Formula	System	Method	Remark	Bader charge on the attacked Si atom [e]	Bader charge on the leaving O atom [e]
amorphous SiO2	reaction Si-O + H2S → Si-SH + H-O of one molecule with one Si-O bond, at one 1.63 Å bond picked for a low transition state, with the attacked Si bonded to 4 O, and the leaving O to 2 Si at an angle of 117° to the bond, before the molecule comes	r2SCAN+rVV10	a learned potential made the glass	3.25	-1.62